Calculated properties

When monoclinic AmCaBa₂O₆ [P2₁/c] is calculated with r²SCAN, the Am-site μ_spin magnitude (incl. SOC) is 2.93 μ_B and the total spin moment (SOC included) is 2.87 μB per formula unit.
We ran r²SCAN on monoclinic Mo₂Er₂C₃ [C2/m] and found that its g(E_F) is 0.22 per eV per atom.